Calculated properties

Q: What does r²SCAN+rVV10 give for the band of the O-H stretch of hydrogen-bonded OH bonded to Si (one mode per cell) at the reacting site after the step B-O-H* + Hf(NMe2)4 → B-O-Hf(NMe2)3* + HNMe2 (earlier: BCl3 binds at O-H and loses Cl as HCl, then H2O replaces the grafted group's Cl with OH, releasing HCl (twice)) on α-cristobalite SiO₂(101) with a single-silanol density of 4.9 nm⁻² (cell covering 1.6 square nanometres) (remark: the product may have lower forms)?
A: The mean length of the stretching bonds is 0.980 Å, the Cartesian force constant between the bond's two atoms (along the bond) is 39.6 eV/Å² and the hydrogen-bond length from H to O is 1.68 Å.